Computed values

- α-cristobalite SiO$_{2}$, (001) facet, t$_{film}$ = 7.0 Å: DFT-PBEsol ionization potential 8.08 eV [measured: SiO2 (amorphous): ionisation energy = 9.4 eV]
- beta-quartz-type BeF$_{2}$, (10$\bar{1}$1) facet, t$_{film}$ = 6.6 Å: DFT-HSE06 calculated band gap 9.02 eV